dehydrated amorphous SiO$_2$ surface exposing strained silicon atoms and bearing 1.4 free OH groups per square nanometer, C atom (bonded to 3 H and C; C-C 1.48 Å) of intact adsorbed acetone, surface concentration Γ = 0.69 nm⁻² by HSE06 ΔSCF on r2SCAN+rVV10 geometries (remark: its lab check passed, but had no case like this; one small patch, and a learned potential made the glass; the surface is metastable, as it has a lower form; at best metastable, as a reacted form is lower; less sure, as electrons probably drifted into a level that the hole pulls down) → E$_B$(C 1s) (adsorbate-free surface E$_{vac}$ = 0, calibrated to one experimental line) 292.66 eV